DFT results

Within r²SCAN, C2Ge6PbSi (space group No. 44) ((1,1) superlattice) is found to have an average distance between Pb and its 4 nearest neighbours of 2.965 angstrom.